Crystal  Symmetry  Case  Method  Result
Co1 La1 N3(100) surface  P-1  16.2 Å thick  HSE06  surface energy 0.58 J/m2
thortveitite-type In2Si2O7  -  vanadium substituting for In, substitution level 1/6  HSE06  calculated widest gap near the Fermi level 3.427 eV; calculated gap between filled and empty levels 3.427 eV; net spin moment of the cell 2 μB; largest spin moment on one atom 1.689 μB